DFT results

Crystal  Case  Method  Remark  Result
surface step W(CH3NCH2)(ads) → W(ads) + CH3NCH2(ads) on tetragonal-phase WSi2(112) with Si termination  -  RPBE//rev-vdW-DF2  this method puts whole depositions too far uphill; the surface itself rearranges  ΔE_rxn (species adsorbed separately) 1.18 eV
reaction Al(CH3)(Cp)* → Al(Cp)* + CH3* on Al/Sc-terminated Al3Sc(111)  -  r2SCAN+rVV10//rev-vdW-DF2  this method puts whole depositions too far uphill  ΔE_rxn (species adsorbed separately) -0.19 eV
Cl transfer from adsorbed SiCl2OC(CH3)(CHC(CH3)(O)) to the Si-terminated (011) surface of MnP-type RhSi (lattice constants b < a < c) to form SiClOC(CH3)(CHC(CH3)(O))* and Cl*  -  optB88-vdW//rev-vdW-DF2  not checked against measurements  ΔE_rxn (species adsorbed separately) -0.63 eV
Ge(100)-(2×1), with one H on each dimer atom  reaction Ge-H* + BuSH → Ge-SBu* + H2 (BuSH = butanethiol), 1.28 nm² cell  ωB97M-V//r2SCAN+rVV10 with a CCSD(T) cluster correction  not checked against measurements  adsorbed-product state energy with respect to the isolated reactants -0.76 eV; overall reaction energy, separated reactants to separated products -0.71 eV; by-product desorption energy 0.06 eV
the reaction Al(hfac)(CH3)* → Al(CH3)* + hfac* on Al-terminated θ-CuAl2(001)  hfac: hexafluoroacetylacetonate  optB88-vdW//rev-vdW-DF2  this method puts whole depositions too far uphill; the surface itself rearranges  ΔE_rxn (species adsorbed separately) 0.50 eV
c-[CCH2CH2CH(O)CHCH2CH2CH]* + O* → c-[CCH(O)CH2CH2CCHCH2CH2]* + OH* on Rh(111)  -  RPBE//rev-vdW-DF2  not checked against measurements  ΔE_rxn (species adsorbed separately) -0.01 eV
a-TiO2 slab with 4.1 surface OH per nm²  reaction Ru(EtCp)2 → Ru(EtCp)* + EtCp* (Ru(EtCp)2 = bis(ethylcyclopentadienyl)ruthenium), in-plane cell area 1.46 nm²  r2SCAN+rVV10  not checked against measurements; one patch of a glass that a learned potential made  energy of the adsorbed products relative to the separated reactants, with surface annealing 0.53 eV
bare Ru(0001)  reaction Ru(cymene)(chd) → C16H21Ru* + H* (by C-H scission; Ru(cymene)(chd) = (1,3-cyclohexadiene)(p-cymene)ruthenium) at a full inhibitor layer of bis(dimethylamino)dimethylsilane (bound by SiMe2(NMe2)2 → SiC6H17N2* + ½ H2; 1.9 per nm²), 1.57 nm² cell  r2SCAN+rVV10  not checked against measurements; the inhibitors move aside, over an unknown barrier  adsorbed-product state energy with respect to the isolated reactants 0.46 eV
(001)-oriented silicon with an otherwise bare 2×1 surface and rebonded SB step edges  reaction Cl* + H* → HCl(g) (recombinative desorption) at two neighbouring rebonded atoms at a step's foot (Si-Cl and Si-H), in-plane supercell area 4.73 nm²  HSE06-D3(BJ)//r2SCAN+rVV10  not checked against measurements; a structure isn't fully relaxed; other bonds change too; the steps were kept buckled, though a level form with spins is lower in some methods  ΔE to the non-interacting products (reaction energy) 3.08 eV
bare tungsten(110)  reaction Hf(OtBu)4 → C16H35HfO4* + H* (by C-H scission; Hf(OtBu)4 = tetrakis(tert-butoxo)hafnium) at a full inhibitor layer of ethanol (bound by EtOH → C2H5O* + ½ H2; 6.7 per nm²), less one molecule per cell,, in-plane cell area 1.48 nm²  optB88-vdW//r2SCAN+rVV10  not checked against measurements; the inhibitors move aside, over an unknown barrier; the reference layer relaxed to a lower form  adsorbed-product state energy with respect to the isolated reactants 0.30 eV
elementary step Al(CH3)F2* → AlF2* + CH3* on CoAl(110) with mixed Al/Co termination  -  r2SCAN+rVV10//rev-vdW-DF2  this method puts whole depositions too far uphill; the slab's lower magnetic state isn't used  ΔE_rxn (species adsorbed separately) -0.44 eV
conversion of adsorbed Mo(NH3)F2 to adsorbed Mo(NH2)(HF)F on Mo/N-terminated β-Mo2N(001)  -  r2SCAN+rVV10//rev-vdW-DF2  this method puts whole depositions too far uphill  ΔE_rxn (species adsorbed separately) 1.01 eV
the reaction MoO2I2* + Al* → MoO2I* + AlI* on Mo(110)  -  rev-vdW-DF2  this method puts whole depositions too far uphill; a bond is so stretched that an adsorbate may be little more than its pieces  ΔE_rxn (species adsorbed separately) 0.11 eV
clean TiN(100)  reaction [C4H4N]* + Ru(tmm)(CO)3 → [C4H4N]Ru(tmm)(CO)2* + CO (Ru(tmm)(CO)3 = tricarbonyl(trimethylenemethane)ruthenium) at a full inhibitor layer of pyrrole (bound by pyrrole → C4H4N* + ½ H2; 3.9 per nm²), in-plane cell area 1.78 nm²  r2SCAN+rVV10  not checked against measurements; other bonds change too  adsorbed-product state energy with respect to the isolated reactants 0.55 eV; overall reaction energy, separated reactants to separated products 0.74 eV
β-Si3N4(0001) with 6.0 OH/nm² and 6.0 NH/nm²  reaction O-H* + HfCp(NMe2)3 → O-Hf(C5H5)(NMe2)2* + HNMe2 (HfCp(NMe2)3 = (cyclopentadienyl)tris(dimethylamido)hafnium), in-plane cell area 1.50 nm²  HSE06-D3(BJ)//r2SCAN+rVV10  not checked against measurements; the slab has a lower form  overall reaction energy, separated reactants to separated products -1.69 eV
amorphous HfO2 with 6.7 OH per nm²  reaction O-H* + SiMe3(NEt2) → O-SiMe3* + HNEt2 (SiMe3(NEt2) = (diethylamino)trimethylsilane), 1.19 nm² cell  HSE06-D3(BJ)//r2SCAN+rVV10  not checked against measurements; one patch of a glass that a learned potential made  adsorbed-product state energy with respect to the isolated reactants -1.55 eV; overall reaction energy, separated reactants to separated products -0.84 eV; E(separated products) − E(separated reactants), with the surface annealed -0.93 eV; by-product desorption energy 0.71 eV
transfer of one hydrogen atom from SiH3Cl* to the surface, leaving SiH2Cl*, on Ni/Si-terminated NiSi(111) with Si preadsorbed at an areal density of 2.6 nm⁻²  slab cell with a surface area of 1.16 nm²  r2SCAN+rVV10//rev-vdW-DF2  not checked against measurements  ΔE_rxn (species adsorbed separately) -0.87 eV
the reaction CH2NH* → CHNH* + H* on Si-terminated tetragonal MoSi2(112)  -  RPBE//rev-vdW-DF2  not checked against measurements  ΔE_rxn (species adsorbed separately) 0.40 eV
the reaction CH2CC* → CHCC* + H* on Si-terminated NbSi2(10-12)  -  RPBE//rev-vdW-DF2  not checked against measurements; the surface itself rearranges  ΔE_rxn (species adsorbed separately) -0.13 eV
the reaction AlH(N(CH3)2)2* → AlH(N(CH3)2)* + N(CH3)2* on Al-terminated γ-TiAl(110)  -  r2SCAN+rVV10//rev-vdW-DF2  this method puts whole depositions too far uphill; the slab's lower magnetic state isn't used  ΔE_rxn (species adsorbed separately) 0.43 eV
Cu2O(100) slab with 5.6 bridge-bonded OH per nm² (native Cu oxide model)  reaction O-H* + MoF6 → O-MoF5* + HF, in-plane cell area 1.43 nm²  rev-vdW-DF2//r2SCAN+rVV10  not checked against measurements; a structure isn't fully relaxed  overall reaction energy, separated reactants to separated products -1.03 eV; by-product desorption energy 0.51 eV
*SiHI2 → *SiI2 + *H on CoSi2(111) (Si-terminated)  -  r2SCAN+rVV10//rev-vdW-DF2  not checked against measurements  ΔE_rxn (species adsorbed separately) -0.38 eV
methyl-functionalized amorphous SiO2 (model of SiOCH) with 2.8 Si-CH3/nm² and 1.4 OH/nm²  reaction O-H* + AlCl3 → O-AlCl2* + HCl at a full inhibitor layer of (dimethylamino)trimethylsilane (bound by SiMe3(NMe2) + H* → SiC3H9* + C2H7N; 0.7 per nm²), in-plane cell area 1.45 nm²  HSE06-D3(BJ)//r2SCAN+rVV10  not checked against measurements; one patch of a glass that a learned potential made; the slab may have a lower form  overall reaction energy, separated reactants to separated products 0.55 eV
dissociation of Al(CH3CH(CH2)CH3)I2* into AlI2* and CH3CH(CH2)CH3* on Al-terminated Al3Ta(110)  -  RPBE//rev-vdW-DF2  this method puts whole depositions too far uphill  ΔE_rxn (species adsorbed separately) 0.19 eV
decomposition of surface-bound CH3C(CH)N to surface-bound CH3C(C)N and hydrogen adatom on Co(0001)  -  optB88-vdW//rev-vdW-DF2  not checked against measurements  ΔE_rxn (species adsorbed separately) 0.10 eV
H* + TiHCl3* → H2* + TiCl3* on Al-terminated Al3Ti(110)  -  optB88-vdW//rev-vdW-DF2  this method puts whole depositions too far uphill  ΔE_rxn (species adsorbed separately) 0.63 eV
a-Al2O3 slab with 7.2 surface OH per nm²  reaction O-H* + WCl5 → O-WCl4* + HCl at a full inhibitor layer of (dimethylamino)trimethylsilane (bound by SiMe3(NMe2) + H* → SiC3H9* + C2H7N; 2.7 per nm²), less one molecule per cell,, in-plane cell area 1.11 nm²  HSE06-D3(BJ)//r2SCAN+rVV10  not checked against measurements; one patch of a glass that a learned potential made; the slab has a lower form  adsorbed-product state energy with respect to the isolated reactants -2.27 eV; overall reaction energy, separated reactants to separated products -1.79 eV
bare iridium(111)  reaction RuO4 → RuO3* + O*, in-plane cell area 1.02 nm²  optB88-vdW//r2SCAN+rVV10  not checked against measurements  adsorbed-product state energy with respect to the isolated reactants -2.79 eV
elementary step CH2CHCH* → C2H2* + CH2* on Ni-terminated δ-phase Ni2Si(100) (b < a < c setting)  -  optB88-vdW//rev-vdW-DF2  not checked against measurements  ΔE_rxn (species adsorbed separately) 0.61 eV
*CH3CCHCCH3 → *CH3CCHCCH2 + *H on RuAl(100) (Al-terminated)  -  r2SCAN+rVV10//rev-vdW-DF2  not checked against measurements  ΔE_rxn (species adsorbed separately) 0.51 eV
the reaction Ru(CH3NC(CH3)NCH2)(Me-amd)(CO)2* → Ru(Me-amd)(CO)2* + CH3NC(CH3)NCH2* on Ru/Si-terminated CsCl-type RuSi(110)  Me-amd: N,N'-dimethylacetamidinate  r2SCAN+rVV10//rev-vdW-DF2  this method puts whole depositions too far uphill  ΔE_rxn (species adsorbed separately) -0.78 eV
the reaction HN(CH3)2* → N(CH3)2* + H* on Hf/N-terminated HfN(100)  -  r2SCAN+rVV10//rev-vdW-DF2  not checked against measurements; the program warned about an electronic state  ΔE_rxn (species adsorbed separately) -0.72 eV